Calculated properties

ωB97X-D3(BJ) run on gaseous As(NH2)(NHtBu)2⁺, doublet, cation of: aminobis(tert-butylamino)arsine finished: r(As-N) (center to ligand) = 1.797 Å, smallest N–As–N valence angle = 102 °, widest angle at arsenic between two As–N bonds = 104 °